Q: What does r2SCAN + T-matrix and Boltzmann transport give for the germanium monovacancy (V_Ge) in zinc-blende GeSi (space group No. 216) (ordered structure, +2 charge state, defect concentration 1×10²⁰ cm⁻³, electron-phonon scattering neglected) (remark: this method missed its lab check on dopants that give free carriers; the real, disordered material conducts heat much less well; a lower structure may have been missed; this charge state may not be the stable one; rough, as an atom is too loosely held to be harmonic; sensitive to a small gap between the defect's levels)?
A: The κL at 200 K is 31.1 W/(m·K), the κL at 400 K is 20.0 W/(m·K) and the κL at 600 K is 15.9 W/(m·K).

Task: estimate the PBEsol (partly with r2SCAN force constants) + T-matrix and Boltzmann transport result for Be on Al's site in alpha-Al2O3 (space group R-3c) (charge +3, Be relaxed off the site, no free-carrier scattering, 1e20 defects/cm³, averaged over directions) (remark: the same calculation in r2SCAN missed its lab check on dopants that give free carriers; the defect's scattering is probably a little low).
Answer: κL at 200 K 43.3 W/(m·K), κL at 400 K 20.1 W/(m·K) and κL at 600 K 13.8 W/(m·K)

Q: What does r2SCAN + T-matrix and Boltzmann transport give for boron incorporated on the silicon sublattice in beta-Si3N4 (q = -1, defect density 1×10²⁰ cm⁻³, without phonon-carrier scattering, orientational average) (remark: this method missed its lab check on dopants that give free carriers; the defect's scattering is probably a little low; this method makes the pure crystal's conductivity far too high)?
A: The κL at 200 K is 291 W/(m·K), the κL at 400 K is 119 W/(m·K) and the κL at 600 K is 73.6 W/(m·K).

Q: What does r2SCAN + T-matrix and Boltzmann transport give for Cd on Ge's site in diamond-cubic Ge (space group Fd-3m) (charge -2, no free-carrier scattering, 1e20 defects/cm³) (remark: this method missed its lab check on dopants that give free carriers)?
A: The κL at 200 K is 51.1 W/(m·K), the κL at 400 K is 28.5 W/(m·K) and the κL at 600 K is 19.9 W/(m·K).

Task: estimate the HSE06 (partly with r2SCAN force constants) + T-matrix and Boltzmann transport result for boron incorporated on the zinc sublattice in B4 ZnO (q = +1, defect density 1×10²⁰ cm⁻³, without phonon-carrier scattering, orientational average) (remark: the same calculation in r2SCAN missed its lab check on dopants that give free carriers; the defect's scattering is probably a little low).
Answer: κL at 200 K 61.5 W/(m·K), κL at 400 K 29.5 W/(m·K) and κL at 600 K 18.9 W/(m·K)

Task: estimate the HSE06 (partly with r2SCAN force constants) + T-matrix and Boltzmann transport result for tungsten incorporated on the silicon sublattice in 4H-SiC (4H, Si(k) site, q = +2, defect concentration 1×10²⁰ cm⁻³, free-carrier scattering neglected, directionally averaged) (remark: the same calculation in r2SCAN missed its lab check on dopants that give free carriers; the defect's scattering is probably a little low; from a small supercell, whose images affect the defect strongly).
Answer: κL at 200 K 177 W/(m·K), κL at 400 K 106 W/(m·K) and κL at 600 K 79.0 W/(m·K)

Task: estimate the HSE06 (partly with r2SCAN force constants) + T-matrix and Boltzmann transport result for silicon incorporated on the gallium sublattice in alpha-Ga2O3 (q = +1, defect density 1×10²⁰ cm⁻³, without phonon-carrier scattering, orientational average) (remark: the same calculation in r2SCAN missed its lab check on dopants that give free carriers; the defect's scattering is probably a little low).
Answer: κL at 200 K 22.6 W/(m·K), κL at 400 K 10.1 W/(m·K) and κL at 600 K 6.72 W/(m·K)

Q: What does HSE06 (partly with r2SCAN force constants) + T-matrix and Boltzmann transport give for substitutional scandium in cubic diamond (C) (charge +1, defect conc. 1E20 cm-3, w/o free-carrier scattering) (remark: the same calculation in r2SCAN missed its lab check on dopants that give free carriers; rough, as its electronic state depends on the k-points)?
A: The κL at 200 K is 916 W/(m·K), the κL at 400 K is 454 W/(m·K) and the κL at 600 K is 395 W/(m·K).

Task: estimate the r2SCAN + T-matrix and Boltzmann transport result for Na on In's site in ZnInGaO4 (space group R3m) (ordered model, charge -2, no free-carrier scattering, 1e20 defects/cm³, averaged over directions) (remark: this method missed its lab check on dopants that give free carriers; the defect's scattering is probably a little low; the change in the bonds probably reaches beyond the atoms calculated; the real, disordered material conducts heat much less well).
Answer: κL at 200 K 33.9 W/(m·K), κL at 400 K 15.3 W/(m·K) and κL at 600 K 9.99 W/(m·K)

Task: estimate the PBEsol (partly with r2SCAN force constants) + T-matrix and Boltzmann transport result for fluorine incorporated on the arsenic sublattice in c-BAs (q = -1, S = 1/2, F relaxed off-site, no electron-phonon scattering, defect density 1e20 cm⁻³) (remark: the same calculation in r2SCAN missed its lab check on dopants that give free carriers; leaves out scattering by the defect's spin or reorientation).
Answer: κL at 200 K 125 W/(m·K), κL at 400 K 79.0 W/(m·K) and κL at 600 K 63.6 W/(m·K)

Task: estimate the r2SCAN + T-matrix and Boltzmann transport result for S on Si's site in diamond cubic Si (space group Fd-3m) (charge +1, 1 unpaired electron, no free-carrier scattering, 1e20 defects/cm³) (remark: this method missed its lab check on dopants that give free carriers; leaves out scattering by the defect's spin or reorientation).
Answer: κL at 200 K 83.0 W/(m·K), κL at 400 K 49.3 W/(m·K) and κL at 600 K 36.0 W/(m·K)

Task: estimate the r2SCAN + T-matrix and Boltzmann transport result for beryllium incorporated on the hafnium sublattice in monoclinic HfO2 (charge state -2, off-site Be (interstitial–vacancy-like), free-carrier scattering neglected, defect concentration 1×10²⁰ cm⁻³, directionally averaged) (remark: this method missed its lab check on dopants that give free carriers; the defect's scattering is probably a little low; the host's anharmonic force constants fit less well than usual).
Answer: κL at 200 K 13.9 W/(m·K), κL at 400 K 7.76 W/(m·K) and κL at 600 K 5.56 W/(m·K)

Q: What does r2SCAN + T-matrix and Boltzmann transport give for Al on B's site in zinc-blende BP (space group F-43m) (neutral, 1e20 defects/cm³) (remark: this method missed its lab check)?
A: The κL at 200 K is 387 W/(m·K), the κL at 400 K is 169 W/(m·K) and the κL at 600 K is 116 W/(m·K).

Q: What does HSE06 (partly with r2SCAN force constants) + T-matrix and Boltzmann transport give for interstitial B in wurtzite AlN (space group P63mc) (charge +3, no free-carrier scattering, 1e20 defects/cm³, averaged over directions) (remark: the same calculation in r2SCAN missed its lab check on dopants that give free carriers; the defect's scattering is probably a little low; from a small supercell, whose images affect the defect strongly)?
A: The κL at 200 K is 201 W/(m·K), the κL at 400 K is 102 W/(m·K) and the κL at 600 K is 73.4 W/(m·K).

Task: estimate the HSE06 (partly with r2SCAN force constants) + T-matrix and Boltzmann transport result for bismuth incorporated on the gallium sublattice in zinc-blende GaAs (with 1 × 10²⁰ cm⁻³ of charge-neutral defects) (remark: the same calculation in r2SCAN missed its lab check; from a small supercell, whose images affect the defect strongly).
Answer: κL at 200 K 26.0 W/(m·K), κL at 400 K 15.9 W/(m·K) and κL at 600 K 11.6 W/(m·K)

Task: estimate the HSE06 (partly with r2SCAN force constants) + T-matrix and Boltzmann transport result for interstitial Fe in bixbyite In2O3 (space group Ia-3) (charge +3, 5 unpaired electrons, no free-carrier scattering, 1e20 defects/cm³) (remark: the same calculation in r2SCAN missed its lab check on dopants that give free carriers; the defect's scattering is probably a little low; leaves out scattering by the defect's spin or reorientation).
Answer: κL at 200 K 9.20 W/(m·K), κL at 400 K 5.71 W/(m·K) and κL at 600 K 4.41 W/(m·K)